Calculated properties

- α-ThSi2-type SrSi2, -0.75% (001) biaxial strain: revTPSS N(E) within ~0.2 eV of E_F 0.265 states/eV per atom